First-principles data

Crystal & Space group & Method & Remark & Result \\
\hline
YAgTe2 & P-421m & PET-OMat-S (machine-learned potential) & - & second-order elastic constant C$_{44}$ 22.55 GPa; Poisson's ratio (Voigt–Reuss–Hill average) 0.278; speed of sound (longitudinal, polycrystalline) 3.213 km/s; aggregate shear-wave velocity V$_{S}$ 1.783 km/s; elastic Debye temperature θ$_{D}$ 190.5 K \\
KLiSe & P4/nmm, No. 129 & PET-MAD-S 1.6 (machine-learned potential) & - & second-order elastic constant C$_{44}$ 14.04 GPa; Poisson's ratio (Voigt–Reuss–Hill average) 0.239; speed of sound (longitudinal, polycrystalline) 4.047 km/s; aggregate shear-wave velocity V$_{S}$ 2.371 km/s; elastic Debye temperature θ$_{D}$ 269.7 K \\
Sc$_{4}$MoAl$_{3}$ & I4/mmm, No. 139 & HSE03 & - & second-order elastic constant C$_{44}$ 84.34 GPa; Poisson's ratio (Voigt–Reuss–Hill average) 0.237 \\
Ca$_{2}$SCl$_{2}$ & R$\bar{3}$m, No. 166 & rVV10 & - & second-order elastic constant C$_{44}$ 9.22 GPa; Poisson's ratio (Voigt–Reuss–Hill average) 0.268 \\
TaW$_{4}$Mo$_{4}$ & I4/mmm, No. 139 & PET-OMat-S (machine-learned potential) & - & second-order elastic constant C$_{44}$ 112.2 GPa; Poisson's ratio (Voigt–Reuss–Hill average) 0.298; speed of sound (longitudinal, polycrystalline) 5.397 km/s; aggregate shear-wave velocity V$_{S}$ 2.896 km/s; elastic Debye temperature θ$_{D}$ 380.6 K \\
Ir$_{2}$BiO$_{6}$ & P$\bar{3}$1m, No. 162 & SevenNet-0 (machine-learned potential) & not the ground state & second-order elastic constant C$_{44}$ 46.56 GPa; Poisson's ratio (Voigt–Reuss–Hill average) 0.348; speed of sound (longitudinal, polycrystalline) 4.032 km/s; aggregate shear-wave velocity V$_{S}$ 1.947 km/s; elastic Debye temperature θ$_{D}$ 277.5 K \\
Sc4Rh2CoPd & R-3m & PET-OMat-S (machine-learned potential) & - & second-order elastic constant C$_{44}$ 39.23 GPa; Poisson's ratio (Voigt–Reuss–Hill average) 0.343; speed of sound (longitudinal, polycrystalline) 5.114 km/s; aggregate shear-wave velocity V$_{S}$ 2.499 km/s; elastic Debye temperature θ$_{D}$ 325.9 K \\
BaSrMn2F12 & R-3m & DFT-PBEsol & - & second-order elastic constant C$_{44}$ 23.50 GPa; Γ-point frequency of the computational cell's topmost phonon branch 617.9 1/cm; maximum local spin moment 2.688 μB; MAE per atom (> 0 for easy axis) -0.009 meV per atom; uniaxial magnetocrystalline anisotropy constant K$_{u}$ (positive for easy axis) -0.117 MJ/m³; orbital contribution to the magnetic moment of the most magnetic element -0.022 μB \\
La$_{4}$PdAg$_{3}$ & P4/mmm, No. 123 & PET-OMat-S (machine-learned potential) & - & second-order elastic constant C$_{44}$ 8.07 GPa; Poisson's ratio (Voigt–Reuss–Hill average) 0.391; speed of sound (longitudinal, polycrystalline) 3.017 km/s; aggregate shear-wave velocity V$_{S}$ 1.275 km/s; elastic Debye temperature θ$_{D}$ 142.5 K \\
Hf3Nb3SnSi & R-3 & MACE-MPA-0 (machine-learned potential) & - & second-order elastic constant C$_{44}$ 76.32 GPa; Γ-point frequency of the computational cell's topmost phonon branch 218.2 1/cm; mixing energy relative to Hf$_{3}$Nb$_{3}$Si$_{2}$ and Hf$_{3}$Nb$_{3}$Sn$_{2}$ in the R$\bar{3}$ structure 28.67 meV per atom; Poisson's ratio (Voigt–Reuss–Hill average) 0.285; speed of sound (longitudinal, polycrystalline) 4.624 km/s; aggregate shear-wave velocity V$_{S}$ 2.535 km/s \\
YTaO$_{4}$ (yttrium tantalate) & I4$_{1}$/amd, No. 141 & MACE-MPA-0 (machine-learned potential) & - & second-order elastic constant C$_{44}$ 15.18 GPa; Γ-point frequency of the computational cell's topmost phonon branch 893.1 1/cm; Poisson's ratio (Voigt–Reuss–Hill average) 0.384; speed of sound (longitudinal, polycrystalline) 5.347 km/s; aggregate shear-wave velocity V$_{S}$ 2.318 km/s; elastic Debye temperature θ$_{D}$ 314.8 K \\
Bi$_{2}$PoSe$_{2}$ & R3m, No. 160 & PET-MAD-S 1.6+D3(BJ) (machine-learned potential) & - & second-order elastic constant C$_{44}$ 19.30 GPa; Poisson's ratio (Voigt–Reuss–Hill average) 0.288 \\